Within DFT-r2SCAN, SrCr$_2$Si$_2$O$_8$ (P$\bar{3}$c1, no. 165) is found to have a calculated band gap on the k-point mesh, which may exceed the true gap (0 if below 0.1 eV) of 1.55 eV.
the rubidium magnesium manganese fluoride Rb$_4$Mg$_3$MnF$_{12}$ (R$\bar{3}$m, no. 166) was studied in PBE+U, where its calculated band gap on the k-point mesh, which may exceed the true gap (0 if below 0.1 eV) equals 4.67 eV.
Within PBE+U, Li$_4$Ni$_3$O$_3$F$_4$ (I4/mmm, no. 139) is found to have a calculated band gap on the k-point mesh, which may exceed the true gap (0 if below 0.1 eV) of 3.73 eV.
CrNi2P2O8 (P21/c) was studied in PBE+U, where its calculated band gap on the k-point mesh, which may exceed the true gap (0 if below 0.1 eV) equals 2.50 eV.
Within DFT-PBE, the calcium samarium cobalt arsenide CaSmCo$_3$As$_2$ (Pmma, no. 51) (remark: 4f levels left out) is found to have a calculated band gap on the k-point mesh, which may exceed the true gap (0 if below 0.1 eV) of 0.00 eV.
the copper manganese fluoride Cu$_2$MnF$_4$ (P4$_1$22, no. 91) was studied in DFT-r2SCAN, where its calculated band gap on the k-point mesh, which may exceed the true gap (0 if below 0.1 eV) equals 0.68 eV.
Within DFT-PBE, Y$_{12}$Ni$_6$Pb intermetallic (Im$\bar{3}$, no. 204) is found to have a calculated band gap on the k-point mesh, which may exceed the true gap (0 if below 0.1 eV) of 0.00 eV.
Eu3Mg3Sb4 (I-43d) was studied in PBE+U, where its calculated band gap on the k-point mesh, which may exceed the true gap (0 if below 0.1 eV) equals 0.59 eV.
the iron zinc fluoride FeZn$_2$F$_6$ (P4$_2$/mnm, no. 136) was studied in PBE+U, where its calculated band gap on the k-point mesh, which may exceed the true gap (0 if below 0.1 eV) equals 2.15 eV.
AgCrSi$_2$O$_6$ (C2/c, no. 15) was studied in PBE+U, where its calculated band gap on the k-point mesh, which may exceed the true gap (0 if below 0.1 eV) equals 2.00 eV.
the rubidium manganese tungsten oxide Rb$_2$MnW$_3$O$_{12}$ (R$\bar{3}$m, no. 166) was studied in DFT-r2SCAN, where its calculated band gap on the k-point mesh, which may exceed the true gap (0 if below 0.1 eV) equals 1.58 eV.
Within DFT-r2SCAN, Bi$_2$Cr$_3$SbO$_9$ (C2/m, no. 12) is found to have a calculated band gap on the k-point mesh, which may exceed the true gap (0 if below 0.1 eV) of 2.07 eV.
Within PBE+U, the thallium vanadium fluoride TlVF$_4$ (C2/c, no. 15) is found to have a calculated band gap on the k-point mesh, which may exceed the true gap (0 if below 0.1 eV) of 2.26 eV.
Within DFT-r2SCAN, the strontium dysprosium manganese oxide SrDyMn$_2$O$_5$ (P4/nmm, no. 129) (remark: 4f levels left out) is found to have a calculated band gap on the k-point mesh, which may exceed the true gap (0 if below 0.1 eV) of 0.00 eV.
Within DFT-PBE, NdMnGa$_3$ intermetallic (Pnma, no. 62) (remark: 4f levels left out) is found to have a calculated band gap on the k-point mesh, which may exceed the true gap (0 if below 0.1 eV) of 0.00 eV.
CaMn4Pd (Cmc21) was studied in DFT-PBE, where its calculated band gap on the k-point mesh, which may exceed the true gap (0 if below 0.1 eV) equals 0.00 eV.
Within DFT-PBE, NdV6Ge5Si (Cmcm) (remark: 4f levels left out) is found to have a calculated band gap on the k-point mesh, which may exceed the true gap (0 if below 0.1 eV) of 0.00 eV.
Within DFT-PBE, rhombohedral SmCo3P7 (R-3c, rhombohedral) (remark: 4f levels left out) is found to have a calculated band gap on the k-point mesh, which may exceed the true gap (0 if below 0.1 eV) of 0.00 eV.
Within DFT-r2SCAN, the calcium titanium vanadium oxide Ca$_2$TiVO$_6$ (P$\bar{1}$, no. 2) is found to have a calculated band gap on the k-point mesh, which may exceed the true gap (0 if below 0.1 eV) of 0.26 eV.
Within PBE+U, o-TbMnO$_3$ (remark: 4f levels left out) is found to have a calculated band gap on the k-point mesh, which may exceed the true gap (0 if below 0.1 eV) of 0.56 eV.
the strontium gadolinium silver germanide SrGdAgGe$_3$ (Fddd, no. 70) was studied in PBE+U, where its calculated band gap on the k-point mesh, which may exceed the true gap (0 if below 0.1 eV) equals 0.00 eV.
Within PBE+U, MgMn8O13 (R-3) is found to have a calculated band gap on the k-point mesh, which may exceed the true gap (0 if below 0.1 eV) of 0.00 eV.
the rubidium manganese molybdenum oxide RbMnMo$_2$O$_8$ (C2/m, no. 12) was studied in PBE+U, where its calculated band gap on the k-point mesh, which may exceed the true gap (0 if below 0.1 eV) equals 1.50 eV.
Within PBE+U, the calcium iridium nickel oxide Ca$_3$IrNiO$_7$ (I4mm, no. 107) is found to have a calculated band gap on the k-point mesh, which may exceed the true gap (0 if below 0.1 eV) of 0.00 eV.